PBEsol ΔSCF on r2SCAN+rVV10 geometries run on hydroxylated monoclinic ZrO2(-111) surface (4.5 bridging OH/nm²), surface O atom (bonded to 3 Zr, and to Ta of the adsorbate; 0.9 Å below the adsorbate-free surface's top heavy atom) beside the adsorbed product of the step O-H* + Ta(NtBu)(NEt2)3 → O-Ta(NtBu)(NEt2)2* + HNEt2, at a coverage of 0.75/nm² (remark: its lab check passed, but had no case like this; the product may have lower forms) finished: core-level O 1s binding energy (from the vacuum level of the adsorbate-free surface, calibrated to one measured line) = 534.77 eV, core-level O 1s binding-energy shift (relative to the substrate's own line) = -0.06 eV
r2SCAN ΔSCF on HSE06 geometries run on HfO2/SiO2 on Si0.5Ge0.5(001) pseudomorphically strained to Si, mean line of the regular O atoms inside the amorphous SiO2 on the channel's lower face in a stack (remark: one small model of the interface; the alloy is an ordered stand-in; includes this model's interface dipole) finished: core-level O 1s binding energy (from the valence band maximum of Si0.5Ge0.5, calibrated to one measured line) = 532.78 eV
HSE06 ΔSCF on r2SCAN+rVV10 geometries run on hydroxylated anatase TiO2(001), with 4.7 terminal OH per nm², surface O atom (bonded to Ti, and to Zr of the adsorbate; 0.5 Å below the adsorbate-free surface's top heavy atom) beside the adsorbed product of the step O-H* + ZrCl4 → O-ZrCl3* + HCl, coverage 0.78 per nm² (remark: its lab check passed, but had no case like this; the real surface's full reconstruction is left out; the product may have lower forms) finished: core-level O 1s binding energy (from the vacuum level of the adsorbate-free surface, calibrated to one measured line) = 535.79 eV, core-level O 1s binding-energy shift (relative to the substrate's own line) = 0.03 eV
PBEsol ΔSCF on r2SCAN+rVV10 geometries run on Ge(100)-(2×1), with one OH and one H on each dimer, and every OH on the same side of the row, surface O atom (bonded to Ge, and to Ga of the adsorbate; level with the adsorbate-free surface's top heavy atom) beside the adsorbed product of the step O-H* + GaMe3 → O-GaMe2* + CH4, coverage 0.78 per nm² (remark: its lab check passed, but had no case like this; the product may have lower forms) finished: core-level O 1s binding energy (from the vacuum level of the adsorbate-free surface, calibrated to one measured line) = 534.37 eV
r2SCAN ΔSCF on r2SCAN+rVV10 geometries run on O-covered Ir(111) (0.25 ML, fcc sites, 2×2), surface O atom (bonded to Ir, and to Ti of the adsorbate; 0.8 Å above the adsorbate-free surface's top heavy atom) beside reacted TiI4 (split into I3Ti (on Ir and O) and I (on Ir)), at a coverage of 0.98/nm² (remark: its lab check passed, but had no case like this; other products may be lower) finished: core-level O 1s binding energy (from the Fermi level, calibrated to one measured line) = 529.54 eV
HSE06 ΔSCF on r2SCAN+rVV10 geometries run on clean (001)-oriented monoclinic HfO2 surface, surface O atom (bonded to 2 Hf; level with the adsorbate-free surface's top heavy atom) beside intact adsorbed SiMe2(NMe2)2, at a coverage of 0.95/nm² (remark: its lab check passed, but had no case like this; the surface is metastable, as it has a lower form; a bond of the surface opens) finished: core-level O 1s binding energy (from the vacuum level of the adsorbate-free surface, calibrated to one measured line) = 534.92 eV, core-level O 1s binding-energy shift (relative to the substrate's own line) = -1.13 eV
r2SCAN ΔSCF on r2SCAN+rVV10 geometries run on clean MgO(100), O atom (bonded to C; accepting an H bond from O) of intact adsorbed hexafluoroacetylacetone (enol), at a coverage of 0.71/nm² (remark: its lab check passed, but had no case like this; at best metastable, as a reacted form is lower; a bond of the surface opens) finished: core-level O 1s binding energy (from the vacuum level of the adsorbate-free surface, calibrated to one measured line) = 535.69 eV, core-level O 1s binding-energy shift (relative to the substrate's own line) = 1.82 eV, initial-state part of the O 1s shift (relative to the substrate's own line) = 1.51 eV, final-state (screening) part of the O 1s shift (relative to the substrate's own line) = 0.31 eV
HSE06 ΔSCF on r2SCAN+rVV10 geometries run on clean hexagonal La2O3(0001), surface O atom (bonded to 3 La, and to N of the adsorbate; 0.6 Å above the adsorbate-free surface's top heavy atom) beside reacted NF3 (split into NO (with O from the slab, on La and O) and 3 × F (on La)), at a coverage of 0.83/nm² (remark: its lab check passed, but had no case like this; other products may be lower; a little less sure, as it converged slowly) finished: core-level O 1s binding energy (from the vacuum level of the adsorbate-free surface, calibrated to one measured line) = 536.89 eV
PBEsol ΔSCF on r2SCAN+rVV10 geometries run on Pt(111), with a quarter layer of O in fcc hollows (2×2), surface O atom (bonded to Pt, and to Ru of the adsorbate; 0.9 Å above the adsorbate-free surface's top heavy atom) beside the adsorbed product of the step RuCp2 → Ru(C5H5)* + C5H5*, coverage 0.94 per nm² (remark: its lab check passed, but had no case like this; the program warned about the relaxation's electronic state; the product may have lower forms) finished: core-level O 1s binding energy (from the Fermi level, calibrated to one measured line) = 529.88 eV
r2SCAN ΔSCF on r2SCAN+rVV10 geometries run on α-cristobalite SiO2(101) slab with single (Q3) silanols at a coverage of 4.9 nm⁻², O atom (in GeH3O3; bonded to O and Ge) of the adsorbed product of the step O-GeH3* + O3 → O-GeH2(OOOH)* (earlier: Ge2H6 binds at O-H and loses GeH3 as GeH4; GeH3 = germyl), at a coverage of 0.61/nm² (remark: its lab check passed, but had no case like this; the product may have lower forms) finished: core-level O 1s binding energy (from the vacuum level of the adsorbate-free surface, calibrated to one measured line) = 538.67 eV, core-level O 1s binding-energy shift (relative to the substrate's own line) = 0.70 eV, initial-state part of the O 1s shift (relative to the substrate's own line) = 1.27 eV, final-state (screening) part of the O 1s shift (relative to the substrate's own line) = -0.57 eV
PBEsol ΔSCF on r2SCAN geometries run on orthorhombic Hf0.5Zr0.5O2 slab between the (111) surfaces of two TiN electrodes, with a further 5.6 O atoms per square nanometre, O atom (bonded to 2 Hf at 2.05 to 2.30 Å and 2 Zr at 2.10 to 2.46 Å; 2.5 Å from the defect's centre; 4.1 Å into the orthorhombic Hf0.5Zr0.5O2 from the electrode's outer plane that the polarization points away from) at an O vacancy (4.0 Å into the orthorhombic Hf0.5Zr0.5O2 from the electrode's outer plane that the polarization points away from) in a stack (remark: atoms' shifts narrowly missed their lab check; one small model of the interface; the oxide has a head-to-head domain wall; the oxide's binding energies are probably too high) finished: core-level O 1s binding energy (from the Fermi level, calibrated to one measured line) = 531.43 eV
r2SCAN ΔSCF on r2SCAN+rVV10 geometries run on a-InGaZnO4 functionalized with OH at 6.9 groups/nm², surface O atom (bonded to Ga and In; accepting an H bond from N; 0.4 Å below the adsorbate-free surface's top heavy atom) beside reacted SiH2(NEt2)2 (turned into C8H23N2Si (with H from the slab, on Ga and O)), at a coverage of 0.43/nm² (remark: its lab check passed, but had no case like this; one small patch, and a learned potential made the glass; the surface is metastable, as it has a lower form; other products may be lower) finished: core-level O 1s binding energy (from the vacuum level of the adsorbate-free surface, calibrated to one measured line) = 534.12 eV, core-level O 1s binding-energy shift (relative to the substrate's own line) = -0.43 eV, initial-state part of the O 1s shift (relative to the substrate's own line) = -0.65 eV, final-state (screening) part of the O 1s shift (relative to the substrate's own line) = 0.22 eV
PBEsol ΔSCF on r2SCAN+rVV10 geometries run on Ru(0001) surface with a 1/4 ML p(2×2) oxygen adlayer in hcp hollow sites, O atom (bonded to H and P; donating an H bond to O; one of 2 alike) of intact adsorbed BuPO3H2, at a coverage of 0.57/nm² (remark: its lab check passed, but had no case like this) finished: core-level O 1s binding energy (from the Fermi level, calibrated to one measured line) = 532.66 eV
PBEsol ΔSCF on r2SCAN+rVV10 geometries run on bare Al(111), O atom (in C6MoO5; bonded to C; one of 5 alike) of reacted Mo(CO)6 (split into C6MoO5 (on Al) and O (on Al)), coverage 0.91 per nm² (remark: its lab check passed, but had no case like this; other products may be lower) finished: core-level O 1s binding energy (from the Fermi level, calibrated to one measured line) = 532.80 eV
PBEsol ΔSCF on r2SCAN+rVV10 geometries run on hydroxylated rutile SnO2(110) with surface densities of 4.7 terminal and 4.7 bridging OH per nm², O atom (in C2H8NOSn; bonded to H and Sn) of the adsorbed product of the step (O)2Sn(NMe2)2* + H2O → (O)2Sn(NMe2)(OH)* + HNMe2 (earlier: Sn(NMe2)4 binds at O-H and loses NMe2 as HNMe2, then the grafted group loses NMe2 as HNMe2 to another O-H), at a coverage of 0.78/nm² (remark: its lab check passed, but had no case like this; one NMe2 had taken a further hydrogen beforehand, which the equation doesn't show; the product may have lower forms) finished: core-level O 1s binding energy (from the vacuum level of the adsorbate-free surface, calibrated to one measured line) = 536.96 eV, core-level O 1s binding-energy shift (relative to the substrate's own line) = 1.01 eV
PBEsol ΔSCF on r2SCAN+rVV10 geometries run on clean (100) facet of the cubic polymorph of TaN (distorted structure), O atom (bonded to C and Si, and to Ta of the surface) of intact adsorbed SiMe3(OMe), at a coverage of 0.65/nm² (remark: its lab check passed, but had no case like this; the thin slab distorts; the surface is metastable, as it has a lower form; the slab is probably too thin, so it may be 0.4 eV off; at best metastable, as a reacted form is lower; the hole is probably overscreened in this small cell) finished: core-level O 1s binding energy (from the Fermi level, calibrated to one measured line) = 534.06 eV
HSE06 ΔSCF on r2SCAN+rVV10 geometries run on clean GaAs(110), O atom (bonded to C; one of 2 alike) of intact adsorbed CoCp(CO)2, at a coverage of 0.74/nm² (remark: its lab check passed, but had no case like this; less sure, as electrons probably drifted into a level that the hole pulls down) finished: core-level O 1s binding energy (from the vacuum level of the adsorbate-free surface, calibrated to one measured line) = 538.75 eV
r2SCAN ΔSCF on r2SCAN+rVV10 geometries run on clean Cu(111), O atom (bonded to C; one of 2 alike) of intact adsorbed RuCpEt(CO)2, at a coverage of 1.14/nm² (remark: its lab check passed, but had no case like this) finished: core-level O 1s binding energy (from the Fermi level, calibrated to one measured line) = 531.71 eV
r2SCAN ΔSCF on r2SCAN+rVV10 geometries run on bare wurtzite ZnO(10-10), O atom (bonded to H and C, and to Zn of the surface; donating an H bond to O) of intact adsorbed EtOH, coverage 0.75 per nm² finished: core-level O 1s binding energy (from the vacuum level of the adsorbate-free surface, calibrated to one measured line) = 537.93 eV, core-level O 1s binding-energy shift (relative to the substrate's own line) = 2.46 eV, initial-state part of the O 1s shift (relative to the substrate's own line) = 1.00 eV, final-state (screening) part of the O 1s shift (relative to the substrate's own line) = 1.46 eV
r2SCAN ΔSCF on r2SCAN+rVV10 geometries run on hydroxylated cubic bixbyite In2O3(111) (3.4 bridging OH/nm²), surface O atom (bonded to 2 In, and to Hf of the adsorbate; 0.8 Å below the adsorbate-free surface's top heavy atom) beside reacted HfCl4 (split into Cl3Hf (on In and O) and Cl (on In)), at a coverage of 0.56/nm² (remark: its lab check passed, but had no case like this; other products may be lower) finished: core-level O 1s binding energy (from the vacuum level of the adsorbate-free surface, calibrated to one measured line) = 534.37 eV, core-level O 1s binding-energy shift (relative to the substrate's own line) = 0.50 eV, initial-state part of the O 1s shift (relative to the substrate's own line) = 0.45 eV, final-state (screening) part of the O 1s shift (relative to the substrate's own line) = 0.05 eV
HSE06 ΔSCF on r2SCAN+rVV10 geometries run on bare (0001) surface of α-Al2O3, surface O atom (bonded to 3 Al, and to S of the adsorbate; 0.1 Å below the adsorbate-free surface's top heavy atom) beside reacted SF4 (split into F3S (on O) and F (on Al)), at a coverage of 0.73/nm² (remark: its lab check passed, but had no case like this; other products may be lower) finished: core-level O 1s binding energy (from the vacuum level of the adsorbate-free surface, calibrated to one measured line) = 535.76 eV, core-level O 1s binding-energy shift (relative to the substrate's own line) = 0.52 eV
PBEsol ΔSCF on r2SCAN+rVV10 geometries run on clean (0001) surface of β-Si3N4, O atom (bonded to C, and to Si of the surface; accepting an H bond from O) of intact adsorbed hexafluoroacetylacetone (enol), at a coverage of 0.67/nm² (remark: its lab check passed, but had no case like this; the surface is metastable, as it has a lower form; at best metastable, as a reacted form is lower) finished: core-level O 1s binding energy (from the vacuum level of the adsorbate-free surface, calibrated to one measured line) = 538.22 eV
PBEsol ΔSCF on r2SCAN+rVV10 geometries run on bare Ta(110), O atom (in CO; bonded to C, and to 2 Ta of the surface) of the adsorbed product of the step W(CO)5* → W(CO)4* + CO* (earlier: W(CO)6 dissociates at its bond to CO), coverage 0.81 per nm² (remark: its lab check passed, but had no case like this; the product may have lower forms) finished: core-level O 1s binding energy (from the Fermi level, calibrated to one measured line) = 531.72 eV
r2SCAN ΔSCF run on W(110)/a-Al2O3/W(110) (+6.2 O/nm²), O atom (bonded to 1 Si at 1.66 Å and 3 Al at 1.96 to 2.05 Å; bonded to the added Si; 3.2 Å into the amorphous Al2O3 from the electrode's outer plane) at Si on Al's site (3.1 Å into the amorphous Al2O3 from the electrode's outer plane) in a stack (remark: atoms' shifts narrowly missed their lab check; one small model of the interface; the stack has a lower, rebuilt form; includes a wider rearrangement of the stack; the oxide's binding energies are probably too high) finished: core-level O 1s binding energy (from the Fermi level, calibrated to one measured line) = 533.18 eV
LAK ΔSCF on r2SCAN geometries run on amorphous Al2O3 between Mo(110) electrodes with 6.2 more O per nm², O atom (bonded to 3 Mo at 2.07 to 2.18 Å; 3.3 Å from the defect's centre; 1.3 Å outside the electrode's outer plane) at Ti on Al's site (2.3 Å into the amorphous Al2O3 from the electrode's outer plane) in a stack (remark: atoms' shifts narrowly missed their lab check; one small model of the interface; the stack has a lower, rebuilt form; includes a wider rearrangement of the stack; atoms move off their sites; the oxide's binding energies are probably too high) finished: core-level O 1s binding energy (from the Fermi level, calibrated to one measured line) = 530.19 eV
r2SCAN ΔSCF on r2SCAN+rVV10 geometries run on bare β-Ga2O3(010), surface O atom (bonded to 2 Ga, and to Al of the adsorbate; level with the adsorbate-free surface's top heavy atom) beside reacted AlEt3 (split into C4H10Al (on Ga and O) and C2H5 (on Ga)), coverage 0.73 per nm² (remark: its lab check passed, but had no case like this; the surface is metastable, as it has a lower form; other products may be lower) finished: core-level O 1s binding energy (from the vacuum level of the adsorbate-free surface, calibrated to one measured line) = 536.80 eV, core-level O 1s binding-energy shift (relative to the substrate's own line) = 0.46 eV, initial-state part of the O 1s shift (relative to the substrate's own line) = 0.31 eV, final-state (screening) part of the O 1s shift (relative to the substrate's own line) = 0.15 eV
PBEsol ΔSCF on r2SCAN geometries run on amorphous HfO2 sandwiched between TiN(111) electrodes with 5.2 additional O atoms/nm², O atom (bonded to 2 Hf at 2.19 to 2.29 Å and 3 Ti at 2.21 to 2.38 Å; 1.4 Å outside the electrode's outer plane) in a stack (remark: atoms' shifts narrowly missed their lab check; one small model of the interface; the stack has a lower, rebuilt form; the oxide's binding energies are probably too high) finished: core-level O 1s binding energy (from the Fermi level, calibrated to one measured line) = 531.68 eV
PBEsol ΔSCF on r2SCAN+rVV10 geometries run on Si0.5Ge0.5(100)-(2×1), with one Cl on each dimer atom, O atom (bonded to 2 Si of the surface; O-surface Si 1.62 to 1.64 Å) of reacted O3 (split into 2 × O (on Si) and O (on Ge and Si)), coverage 0.82 per nm² (remark: one random arrangement of the alloy; other products may be lower) finished: core-level O 1s binding energy (from the vacuum level of the adsorbate-free surface, calibrated to one measured line) = 537.18 eV
PBEsol ΔSCF on r2SCAN+rVV10 geometries run on bare Co(0001), O atom (bonded to 3 Co of the surface) of reacted SOCl2 (split into S (on Co), O (on Co) and 2 × Cl (on Co)), coverage 1.19 per nm² (remark: other products may be lower) finished: core-level O 1s binding energy (from the Fermi level, calibrated to one measured line) = 529.67 eV
PBEsol ΔSCF on r2SCAN+rVV10 geometries run on a-Ta2O5 functionalized with OH at 4.7 groups/nm², surface O atom (bonded to 2 Ta; 1.9 Å below the adsorbate-free surface's top heavy atom) beside the adsorbed product of the step O-Ti(NMe2)3* + H2O → O-Ti(NMe2)2(OH)* + HNMe2 (earlier: Ti(NMe2)4 binds at O-H and loses NMe2 as HNMe2), at a coverage of 0.79/nm² (remark: its lab check passed, but had no case like this; one small patch, and a learned potential made the glass; the surface is metastable, as it has a lower form; the product may have lower forms) finished: core-level O 1s binding energy (from the vacuum level of the adsorbate-free surface, calibrated to one measured line) = 535.03 eV, core-level O 1s binding-energy shift (relative to the substrate's own line) = -0.31 eV
PBEsol ΔSCF on r2SCAN+rVV10 geometries run on amorphous Si2N2O slab with 1.7 NH2/nm², 3.4 OH/nm² and 3.4 NH/nm² on its surface, O atom (in CH3O3S, which has no bond to the surface; bonded to S; accepting an H bond from N, accepting an H bond from O; one of 3 alike) of reacted MeSO3H (split into CH3O3S (with no bond to the surface) and H (on N)), at a coverage of 0.85/nm² (remark: its lab check passed, but had no case like this; one small patch, and a learned potential made the glass; the surface is metastable, as it has a lower form; other products may be lower) finished: core-level O 1s binding energy (from the vacuum level of the adsorbate-free surface, calibrated to one measured line) = 536.25 eV, core-level O 1s binding-energy shift (relative to the substrate's own line) = -0.10 eV